DFT results

Compound & System & Functional & Shortest Fe–Al separation, defect charge +2 [Å] & Shortest Fe–Al separation, defect charge +1 [Å] & Shortest Fe–Al separation, defect charge 0 [Å] \\
\hline
aluminum antimonide & iron in an interstitial position & DD-RSH-CAM & 2.79 & 2.70 & 2.65 \\